Formula & Space group & System & Functional & Remark & WF [eV] \\
\hline
Mo3 Ta3 W2 & Immm & (100)-oriented surface, film thickness 6.4 Å & BLYP & doubtful: the cells may differ in a second way, such as a distortion that only some of them made, so their differences needn't come from the stated change & 3.02 \\